Calculated properties

- hafnium nickel silicide (HfNiSi) in Pnma, orthorhombic, partner: Al(111): r²SCAN+rVV10 adhesion energy per unit area on Al(111) calculated with r2SCAN+rVV10 3.18 J m-2, wetting ratio with the aluminum (111) surface calculated using r2SCAN with the rVV10 van der Waals correction 1.45, interfacial energy γ with the aluminum (111) surface calculated using r2SCAN+rVV10 0.68 J m-2